Q: What does r²SCAN give for H-substituted ZnO (P63mc, O-site dopant fraction 6.25%, dopant concentration 2.6×10²¹ cm⁻³) (ordered neutral dopants, r2SCAN lattice parameters of the pristine host, site symmetry 3m, spin-orbit coupling neglected) (remark: not checked against measurements; another form is close in energy, and other methods may prefer it)?
A: The rigid-band E_F − E_CBM of the pure host at equal electron concentration is 1.769 eV and the DOS at the Fermi level in the rigid-band approximation (undoped host, same electron density) is 3.3e+21 per eV per cm³.

Task: estimate the optB88-vdW//rev-vdW-DF2 result for NH adsorbed on Si-terminated Mo5Si3(110) (remark: the same calculation in rev-vdW-DF2 missed its lab check).
Answer: formation energy ΔE_f with respect to gaseous NH3 and H2 -0.94 eV

Task: estimate the rev-vdW-DF2 result for the band of the P-H stretch of PH2 bonded to Si (2 modes per cell) at the reacting site after the step PH3(g) → PH2* + H* (at the two atoms of one dimer (bare Si and bare C)) on pristine Si(001)(2×1) (cell area 2.4 nm²) (remark: the product may have lower forms).
Answer: average length of the stretching bonds 1.437 Å

Q: What does LAK on r²SCAN geometries give for an O atom (neighbours Zn at 2.01 Å (which has 3 O), Ga at 2.02 Å (4 O), Zn at 2.08 Å (4 O), In at 2.19 Å (5 O); 2.51 Å from the defect) at an O vacancy holding one H (charge +1; as H on metal; the missing O was bonded to 1 In, 1 Ga and 1 Zn; nearest metals Ga at 1.8 Å, Zn at 1.9 Å, In at 2.2 Å, Zn at 3.2 Å and Ga at 3.2 Å) in a-InGaZnO4 cooled at a rate of 270 × 10¹² K/s (remark: such values missed their lab check; a learned potential made the glass)?
A: The oxygen-17 quadrupolar coupling C_Q is 5.34 MHz and the asymmetry parameter η of the electric field gradient tensor is 0.28.

Q: What does r²SCAN+rVV10 give for a Ta atom (in C10H31N5Ta, which has no bond to the surface; bonded to 5 N) of reacted Ta(NMe2)5 (turned into C10H31N5Ta (with H from the slab, with no bond to the surface)) on Ru(0001) surface with a monolayer of hydrogen adsorbed at fcc hollow sites (θ = 0.99 nm⁻²) (remark: other products may be lower)?
A: The length of the shortest tantalum–nitrogen bond is 1.95 Å, the maximum Ta–N bond length is 2.40 Å and the height z (z = 0 at the top heavy atom of the adsorbate-free surface) is 5.1 Å.

Q: What does TASK on r²SCAN geometries give for Zn-doped GaN (P63mc, 2.08% of Ga sites substituted, 9.2×10²⁰ cm⁻³) (neutral dopants on a regular lattice, r2SCAN cell of the dopant-free crystal, SOC off) (remark: not checked against measurements)?
A: The E_v(doped) − E_v(undoped) for the lowest sublevel of the split edge is -0.366 eV, the spectral weight of the lowest VBM-derived level is 11 %, the energy shift upon doping of the second-lowest component of the split valence band maximum is 0.120 eV and the spectral weight of the second-lowest sublevel of the split valence band edge is 87 %.

Task: estimate the HSE06 (relaxed in HSE06) result for F on O's site in amorphous In-Ga-Zn oxide (In:Ga:Zn = 10:1:1) (at an O site originally bonded to Ga at 1.84 Å, In at 2.04 Å, In at 2.14 Å) (remark: a learned potential made the glass; not checked against measurements; one site in one model; includes a lasting rearrangement of the glass).
Answer: transition level (+1/−1) below E_c -0.75 eV

Q: What does RPBE on r²SCAN geometries give for vacancy-mediated migration of molybdenum in trigonal Ta2N (space group P-31m, no. 162) (occupying the Ta lattice site, associated with a missing Ta atom) (remark: the same calculation in r2SCAN missed its lab check)?
A: The E_a for diffusion at constant c_v is 3.22 eV.